Calculated properties

| Formula | System | Method | Remark | Result |
|---|---|---|---|---|
| amorphous Ga$_2$O$_3$ | O atom (bonded to 3 Ga; 3.29 Å from the defect) at an O vacancy (charge +2; the missing O was bonded to 2 Ga; nearest metals Ga at 2.4 Å, Ga at 2.7 Å, Ga at 3.0 Å, Ga at 3.3 Å and Ga at 3.5 Å) | r²SCAN | not checked against measurements; a learned potential made the glass; without the cell's charged background, about 0.2 eV higher per unit of positive charge; with the core hole its sign may differ | O 1s binding energy shift in the initial-state approximation, relative to the O mean in the pristine film 0.26 eV; O 1s binding energy shift in the initial-state approximation, relative to the same atom without the defect 0.16 eV |
| Br-loss channel forming WOBr$_3$⁻ in DEA to gaseous WOBr$_4$ | - | CCSD(T)//ωB97X-D3(BJ) | not checked against measurements; some of this molecule's thresholds have a large triples correction | minimum energy thermochemically required for the reaction at 0 K -0.49 eV |
| dissociative electron ionisation of an isolated Si(CF$_3$)Cl molecule giving neutral Si(CF$_3$), Cl⁺ and 2 outgoing electrons | - | CCSD(T)//ωB97X-D3(BJ) | not checked against measurements | minimum energy thermochemically required for the reaction at 0 K 17.35 eV |
| densified a-SiO$_2$ | one CO2 molecule, at one cell's lowest site, centred 3.02 Å from the nearest atom of the undisturbed glass, closest contact O to O 2.68 Å, at rest | r2SCAN+rVV10 | the glass is a bond-switching model | net molecular charge (Bader) -0.02 e; r$_{max}$ (longest bond in the molecule) 1.168 Å; maximum atomic displacement of the glass 0.29 Å; E$_{strain}$ (glass) 0.09 eV |
| amorphous InGaZnO4 of low density (5.53 g/cm³) | O atom (neighbours Ga at 1.81 Å (which has 3 O), Zn at 1.89 Å (4 O), Zn at 1.97 Å (5 O); 2.59 Å from the defect) at an O vacancy (charge +1; the missing O was bonded to 1 In, 1 Ga and 1 Zn; nearest metals Ga at 1.9 Å, In at 2.1 Å, Zn at 2.7 Å, Zn at 2.8 Å and Zn at 3.4 Å) | LAK on r2SCAN geometries | not checked against measurements; a learned potential made the glass; it may ionize in a larger cell; this form is never the stable one in HSE06 | ¹⁷O a$_{iso}$ -68.1 MHz; principal ¹⁷O HFCC (smallest in magnitude) -57.9 MHz; intermediate-magnitude ¹⁷O A-tensor principal component -58.2 MHz; largest-magnitude principal value of the ¹⁷O hyperfine tensor -88.2 MHz |
| Ir(111), with a quarter layer of O in fcc hollows (2×2) | Al atom (bonded to 2 C and Cl, and to O of the surface) of intact adsorbed AlMe2Cl, coverage 0.98 per nm² | PBEsol ΔSCF on r2SCAN+rVV10 geometries | not checked against measurements; at best metastable, as a reacted form is lower | Al 2p3/2 XPS chemical shift vs. gas-phase Al(CH3)2Cl (its Al bonded to 2 C and Cl), corrected by adding the work function of the surface without the adsorbate -2.11 eV |
| aqueous cleavage of the Si-O bond of Si(CH=CH2)(OH)2-OSiH3 (a cluster model of a low-k film or a silane's monolayer) by water | 3 further explicit waters, in pure water, associative path | ωB97M-V/SMD//B3LYP-D4 | this method missed its lab check | complexation free energy at 25 °C (reactant complex minus separated reactants) 11.7 kJ/mol; G(adduct intermediate) − G(separated reactants) at 25 °C 99.1 kJ/mol; Gibbs free energy of the product complex relative to the separated reactants at 25 °C 24.7 kJ/mol |
| single K adatom on a free-standing pristine 1T-ZrS$_2$ monolayer | - | r2SCAN+rVV10 | not checked against measurements; may not be converged | energy barrier for passing through the monolayer from the landing site 6.33 eV |
| interstitial H near the interface of ZrO$_2$/SiO$_2$ on Si(001) | 1.0 Å into the Si from interface 1, the upper (001) face of Si against SiO2, bonded to 2 Si at charge +1, bonded to 1 Zr at charge -1 | TASK | one site in one model; shallow levels aren't counted; its depth differs with its charge | stable defect charge state q from VBM to CBM of Si -1 e |
| superlattice of alternating (111) layers of perovskite SrTiO$_3$ and SrZrO$_3$ | 2 and 2 cation planes in turn, stress-free, space group Pc, pseudocubic axes a ≤ b ≤ c | r2SCAN+rVV10 | not checked against measurements; omits the quantum motion that keeps real SrTiO3 non-polar | average polar displacement of Ti along a 0.017 Å; site-averaged Ti polar displacement δ$_b$ 0.006 Å; polar displacement parallel to c averaged over titanium sites 0.006 Å; ionic dipole moment per unit volume from formal charges 0.3 μC/cm2 |
| yttrium-doped TiO$_2$ anatase (4 Y in place of titanium and 2 vacant oxygen sites in 8 formula units) | lowest arrangement found, stress-free, space group C2/c | r2SCAN+rVV10 | not checked against measurements; the anatase cell is probably only metastable; the anatase cell is partly reconstructed | effective coordination number (ECoN) of Y 5.9; largest yttrium shift from the ideal position 1.36 Å; largest oxygen shift from the ideal position 1.63 Å |
| CH$_3$O(a) → HCHO(a) + H(a) on the Si-terminated (111) face of CoSi$_2$ | - | optB88-vdW//rev-vdW-DF2 | not checked against measurements | Δ$_r$E for separately adsorbed species 0.52 eV |